Simulation summary

At the r²SCAN level, rock-salt LuSe [Fm-3m] shows an average QTAIM charge of Lu of 1.65 e and an average QTAIM charge of Se of -1.65 e.

At the r2SCAN+rVV10 level, C17H8Br2F4O2 [P-1] shows an average QTAIM charge of C of 0.25 e, an average QTAIM charge of H of 0.08 e, an average QTAIM charge of O of -1.16 e, an average QTAIM charge of Br of 0.07 e and an average QTAIM charge of F of -0.67 e.

According to r²SCAN, KSrBe2(BO3)2F [P6_3/m, No. 176] has an average QTAIM charge of K of 0.87 e, an average QTAIM charge of Sr of 1.68 e, an average QTAIM charge of Be of 1.77 e, an average QTAIM charge of B of 2.41 e, an average QTAIM charge of O of -1.67 e and an average QTAIM charge of F of -0.92 e.

At the r2SCAN+rVV10 level, Ag2CdCl4 [I-42m, No. 121] shows an average QTAIM charge of Ag of 0.57 e, an average QTAIM charge of Cd of 1.17 e and an average QTAIM charge of Cl of -0.58 e.

At the r2SCAN+rVV10 level, Cs2CdNp2S6 [C2/m] shows an average QTAIM charge of Cs of 0.82 e, an average QTAIM charge of Cd of 1.02 e, an average QTAIM charge of Np of 2.06 e and an average QTAIM charge of S of -1.13 e.

At the r²SCAN level, CaRh2In2 [P4/mbm, No. 127] shows an average QTAIM charge of Ca of 1.32 e, an average QTAIM charge of Rh of -0.99 e and an average QTAIM charge of In of 0.33 e.

At the r2SCAN+rVV10 level, Cs2LiPbBr5 [Cmc2_1, No. 36] shows an average QTAIM charge of Cs of 0.84 e, an average QTAIM charge of Li of 0.90 e, an average QTAIM charge of Pb of 1.19 e and an average QTAIM charge of Br of -0.75 e.

According to r²SCAN, Zr3Mn2Ni [P4/mmm, No. 123] has an average QTAIM charge of Zr of 0.92 e, an average QTAIM charge of Mn of -0.71 e and an average QTAIM charge of Ni of -1.34 e.

At the r2SCAN+rVV10 level, K3GaS3 [P2_1/c, No. 14] shows an average QTAIM charge of K of 0.81 e, an average QTAIM charge of Ga of 1.26 e and an average QTAIM charge of S of -1.23 e.

According to r²SCAN, BaRh6B4 [P6/mmm] has an average QTAIM charge of Ba of 1.29 e, an average QTAIM charge of Rh of -0.20 e and an average QTAIM charge of B of -0.02 e.

According to r²SCAN, Ti3NbSn2N2 [P3m1, No. 156] has an average QTAIM charge of Ti of 1.45 e, an average QTAIM charge of Nb of 1.13 e, an average QTAIM charge of Sn of -0.84 e and an average QTAIM charge of N of -1.90 e.

At the r²SCAN level, CuAu3In [Pmmn, No. 59] shows an average QTAIM charge of Cu of 0.36 e, an average QTAIM charge of Au of -0.40 e and an average QTAIM charge of In of 0.83 e.

According to r2SCAN+rVV10, Rb2CaCe2Se6 [C2/m] has an average QTAIM charge of Rb of 0.81 e, an average QTAIM charge of Ca of 1.50 e, an average QTAIM charge of Ce of 1.86 e and an average QTAIM charge of Se of -1.14 e.

At the r²SCAN level, SmRu2 [P6_3/mmc, No. 194] shows an average QTAIM charge of Sm of 1.41 e and an average QTAIM charge of Ru of -0.70 e.

According to r²SCAN, Sc3Rh2Al9 [Immm, No. 71] has an average QTAIM charge of Sc of 1.48 e, an average QTAIM charge of Rh of -3.22 e and an average QTAIM charge of Al of 0.22 e.

According to r²SCAN, MgRuGe [P4/nmm, No. 129] has an average QTAIM charge of Mg of 1.59 e, an average QTAIM charge of Ru of -0.88 e and an average QTAIM charge of Ge of -0.71 e.

At the r²SCAN level, RuCuP [Pmn2_1, No. 31] shows an average QTAIM charge of Ru of 0.02 e, an average QTAIM charge of Cu of 0.30 e and an average QTAIM charge of P of -0.32 e.

At the r²SCAN level, KEuCr2O8 [C2/m, No. 12] shows an average QTAIM charge of K of 0.91 e, an average QTAIM charge of Eu of 2.21 e, an average QTAIM charge of Cr of 2.20 e and an average QTAIM charge of O of -0.94 e.

At the r2SCAN+rVV10 level, C16H12Cu2HgI4N2S [C2/c] shows an average QTAIM charge of I of -0.38 e.

At the r²SCAN level, Co3Ni2Ga3 [Pm, No. 6] shows an average QTAIM charge of Co of -0.05 e, an average QTAIM charge of Ni of -0.34 e and an average QTAIM charge of Ga of 0.27 e.

According to r²SCAN, PrPS [Pnma, No. 62] has an average QTAIM charge of Pr of 1.87 e, an average QTAIM charge of P of -0.57 e and an average QTAIM charge of S of -1.31 e.

According to r²SCAN, EuCuGa3 [I4mm, No. 107] has an average QTAIM charge of Eu of 1.33 e, an average QTAIM charge of Cu of -0.56 e and an average QTAIM charge of Ga of -0.26 e.

According to r²SCAN, tetragonal LaPt2Ge2 has an average QTAIM charge of La of 1.65 e, an average QTAIM charge of Pt of -1.10 e and an average QTAIM charge of Ge of 0.27 e.

According to r2SCAN+rVV10, La4SnAsS2 [P2/m, No. 10] has an average QTAIM charge of La of 1.60 e, an average QTAIM charge of Sn of -1.70 e, an average QTAIM charge of As of -1.74 e and an average QTAIM charge of S of -1.47 e.

At the r²SCAN level, Sr2PtAuAl4 [Amm2, No. 38] shows an average QTAIM charge of Sr of 1.35 e, an average QTAIM charge of Pt of -3.90 e, an average QTAIM charge of Au of -3.29 e and an average QTAIM charge of Al of 1.12 e.

At the r²SCAN level, Y2Pt2Ge [C2/c, No. 15] shows an average QTAIM charge of Y of 1.73 e, an average QTAIM charge of Pt of -1.46 e and an average QTAIM charge of Ge of -0.53 e.

According to r2SCAN+U, TlBi2NiO6 [R3, No. 146] has an average QTAIM charge of Tl of 1.55 e, an average QTAIM charge of Bi of 2.04 e, an average QTAIM charge of Ni of 1.35 e and an average QTAIM charge of O of -1.16 e.

At the r2SCAN+rVV10 level, FrAuSe2 [P4/mbm, No. 127] shows an average QTAIM charge of Fr of 0.80 e, an average QTAIM charge of Au of 0.11 e and an average QTAIM charge of Se of -0.45 e.

According to r²SCAN, Sc4InGaO [Cmcm, No. 63] has an average QTAIM charge of Sc of 1.48 e, an average QTAIM charge of In of -2.17 e, an average QTAIM charge of Ga of -2.20 e and an average QTAIM charge of O of -1.54 e.

At the r2SCAN+rVV10 level, CeHgBr6 [P-31m] shows an average QTAIM charge of Ce of 2.03 e, an average QTAIM charge of Hg of 0.72 e and an average QTAIM charge of Br of -0.46 e.

At the r2SCAN+rVV10 level, C3H19NNa2O12P2 [P-1, No. 2] shows an average QTAIM charge of Na of 0.90 e, an average QTAIM charge of C of -0.11 e, an average QTAIM charge of P of 3.61 e, an average QTAIM charge of O of -1.40 e, an average QTAIM charge of N of -1.19 e and an average QTAIM charge of H of 0.49 e.

At the r²SCAN level, YCuSb2 [P4/nmm] shows an average QTAIM charge of Y of 1.68 e, an average QTAIM charge of Cu of -0.10 e and an average QTAIM charge of Sb of -0.79 e.